| compound | symmetry | case | measured | theory | remark | result |
|---|---|---|---|---|---|---|
| Li2CaI4(110) surface | C2/m, No. 12 | 13.0 Å film | - | DFT-PBEsol | - | surface energy γ 0.19 J m-2 |
| Mg3AgZn8 | P3m1, No. 156 | neutral Zn-site vacancy (site 2 of 4), 36-atom cell | - | HSEsol | - | mean density of states in a window of roughly ±0.4 eV centred on EF 0.204 states/eV per atom |
| Pt6Pd2Cu | P-6m2, No. 187 | Ir dopant on a Pt site (next to 3 Pd and 9 Pt), 16.7% Ir | - | r2SCAN+D3(BJ)+SOC | - | mean density of states in a window of roughly ±0.4 eV centred on EF 1.145 states/eV per atom |
| A15 Mo3Ir | - | Zn dopant on an Ir site, 1 in 8 | - | DFT (r2SCAN) | - | substitutional energy 0.37 eV |
| ordered CaCu2Si0.5Ge0.5(10-10) surface | P-3m1, No. 164 | 10.6 Å film | - | DFT (r2SCAN) | doubtful | mean density of states in a window of roughly ±0.2 eV centred on EF 0.407 states/eV per atom |
| TiNbMo5(010) surface | Fmm2, No. 42 | 11.2 Å film | - | PET-OMAD-S (machine-learned potential) | - | surface energy γ 2.65 J m-2 |
| Pd2NiAg3Sn2 | Pm, No. 6 | Pt dopant on a Pd site (site 2 of 2), 1 in 8 | - | DFT (r2SCAN) | - | lattice parameter a 4.960 Å; b-axis lattice constant 4.615 Å; unit-cell parameter c 5.824 Å; average bond length at the dopant site (12 nearest neighbors) 2.873 Å; lattice volume change on a per-atom basis 0.022 % |
| La4YIn5 | P4/mmm | (110) surface, 5.4 Å film | - | hybrid DFT (HSE06) | - | theoretical E_gap 0.00 eV |
| MnN | I4/m | (100) surface, 11.1 Å film | - | DFT (r2SCAN) | doubtful | net magnetic moment μ 0.82 μB/atom |
| WMo3Se5Te3 | Pm | neutral Se interstitial, 24-atom cell, from the pure elements | - | SCAN | doubtful: it includes the strain energy of another functional's geometry | E_f 2.56 eV |
| L21 ScNi2Ga(110) surface | - | 4.2 Å film | - | hybrid DFT (HSE06) | - | vacuum work function 3.42 eV |
| TaMoB | Cmcm, No. 63 | - | - | DFT-PBEsol | - | θD^el 525.6 K |
| Zn2CdTe3 | Cmc21 | (100) surface, 6.6 Å film | - | r2SCAN+rVV10 | - | valence band maximum below the vacuum level 5.82 eV |
| LaY5As6(010) surface | C2/m, No. 12 | 12.3 Å film | - | r2SCAN+SOC | doubtful: it includes the strain energy of another functional's geometry | surface energy γ 1.47 J m-2 |
| ordered In0.5Ga0.5S0.25Se0.75 | P1, No. 1 | neutral Ga-site vacancy (site 3 of 4), 32-atom cell, from the pure elements | - | rVV10 | doubtful | E_f 2.05 eV |
| LaPt4Zn | Cmmm, No. 65 | Cu dopant on a Zn site, 1 in 6 | - | hybrid DFT (HSE06) | doubtful: it includes the strain energy of another functional's geometry | substitutional energy 0.90 eV |
| Ta2WSe4Te2 | P3m1, No. 156 | - | - | DFT (LDA) | doubtful: the cell's symmetry or starting geometry may have kept it from a lower structure | mean density of states in a window of roughly ±0.4 eV centred on EF 0.605 states/eV per atom |
| Sn3As2Se6 | P-3, No. 147 | neutral Se-site vacancy, 33-atom cell | - | hybrid DFT (HSE06) | - | theoretical maximum gap around the Fermi energy 1.250 eV; theoretical occupied-unoccupied gap 1.250 eV |
| VIrRhCo | P2/m, No. 10 | - | - | BEEF-vdW | - | V/N 13.1 Å^3/atom |
| ZrPtSe2Te2 | P3m1, No. 156 | - | - | r2SCAN+rVV10 | - | mean density of states in a window of roughly ±0.4 eV centred on EF 0.195 states/eV per atom |
| ordered Cd0.125Zn0.875Te | P3m1, No. 156 | In dopant on a Zn site (site 5 of 7), 1 in 21 | - | DFT (r2SCAN) | doubtful | M_tot per cell 0.250 μB; maximum local spin moment 0.065 μB |
| SrSc2S4 | Cmcm, No. 63 | - | - | DFT (r2SCAN) | - | conduction-band effective mass 0.58 m_0 |
| Ti6RuCu5 | Cm, No. 8 | neutral Ru-on-Cu antisite defect (site 3 of 3), 36-atom cell | - | DFT (r2SCAN) | - | mean density of states in a window of roughly ±0.4 eV centred on EF 0.774 states/eV per atom |
| ScPb2BiO6(010) surface | P2_1/c, No. 14 | 8.8 Å film | - | hybrid DFT (HSE06) | - | theoretical E_gap 2.36 eV |
| Zr2TiNbN4 | P4mm | C substituting for N (next to 4 Nb, 1 Ti and 1 Zr), 1 in 16 | - | DFT-PBEsol | - | mean density of states in a window of roughly ±0.4 eV centred on EF 0.377 states/eV per atom |
| ZrWMoS6 | - | neutral S-site vacancy (next to 1 Mo and 2 Zr) in a sheet, 27-atom cell | - | DFT (r2SCAN) | - | geometric thickness (center to center of the outermost atoms) 3.254 Å; average outward displacement of the defect's nearest neighbors 0.148 Å; max. displacement of host atoms 0.294 Å |
| SnO2 | P-3m1, No. 164 | sheet, 3 layers | bulk SnO2 (rutile, P42/mnm): band gap 3.5 eV | optB88-vdW | - | theoretical smallest valence-to-conduction band gap at the same k-point 1.810 eV |
| W2C | P-31m, No. 162 | Na dopant on a W site, 1 in 18 | - | DFT (LDA) | - | mean density of states in a window of roughly ±0.4 eV centred on EF 0.469 states/eV per atom |
| Ti4MnIr | - | (110) film, about 8 Å thick, with Pt for the outermost Ir | - | v2-sregTM | - | vacuum work function 4.39 eV |
| GaAlB2N4 | P3m1 | Pb substituting for Ga (site 2 of 2), 12.5% Pb | - | hybrid DFT (HSE06) | - | theoretical occupied-unoccupied gap 1.162 eV; M_tot per cell 1 μB; maximum local spin moment 0.302 μB |
| GaB4P5 | R3m | neutral Ga interstitial, 40-atom cell, from the pure elements | - | DFT (r2SCAN) | - | E_f 4.96 eV |
| ordered Sc0.25Ga0.25Al0.5N | Cmmm, No. 65 | neutral Al-on-Ga antisite defect, 32-atom cell, from the pure elements | - | hybrid DFT (HSE06) | doubtful: it includes the strain energy of another functional's geometry | E_f -2.61 eV |